DFT results

Ag₂CdSiS₃Te in #8 (+0.8% isotropic strain within the (001) plane) was studied in PBEsol, where its average volume per atom equals 23.5 Å^3/atom.